DFT results

[r2SCAN with HSE06's shift] amorphous Al75Si25 oxynitride with 42% N (remark: a learned potential made the glass): calculated Tauc band gap = 4.82 eV, index of refraction at 633 nm = 1.827
[r2SCAN with HSE06's shift] glassy Zr–Sr–La–O–N (22.5 at.% Zr, 14.3 at.% Sr, 6.5 at.% La, 32.4 at.% O and 24.4 at.% N) (remark: a learned potential made the glass): calculated Tauc band gap = 3.09 eV, index of refraction at 633 nm = 2.311
[r2SCAN with HSE06's shift] glassy GaAsSe (atomic ratio Ga:As:Se = 20:44:36) (remark: a learned potential made the glass; this method failed a lab check: Tauc gap, between like materials): calculated Tauc band gap = 1.22 eV
[r2SCAN with HSE06's shift] amorphous Hf54La24Al11Ti11 oxide (remark: a learned potential made the glass): calculated Tauc band gap = 4.46 eV, index of refraction at 633 nm = 2.073
[r2SCAN with HSE06's shift] glassy Ta25.1Hf4.1O70.8 (remark: a learned potential made the glass): calculated Tauc band gap = 4.66 eV, index of refraction at 633 nm = 2.076
[r2SCAN with HSE06's shift] glassy Zr20.9Mg18.6O60.5 (remark: a learned potential made the glass): calculated Tauc band gap = 5.40 eV, index of refraction at 633 nm = 2.000
[r2SCAN with HSE06's shift] glassy GeSbTe (atomic ratio Ge:Sb:Te = 32:10:58) (remark: a learned potential made the glass; this method failed a lab check: Tauc gap, between like materials): calculated Tauc band gap = 0.488 eV
[r2SCAN with HSE06's shift] glassy SnGaTe (atomic ratio Sn:Ga:Te = 15:11:74) (remark: a learned potential made the glass; this method failed a lab check: Tauc gap, between like materials): calculated Tauc band gap = 0.272 eV